First-principles data

We ran HISS on an N dangling bond (backed by two Si) with added H near the interface of SiO2 on Si3N4 (model 2) (depth in a-Si3N4 = 5.1 Å, relative to interface 1) (remark: one site in one model; shallow levels aren't counted; a lower structure may be missing) and found that its charge state stable throughout the band gap of amorphous Si3N4 is 0.00 e.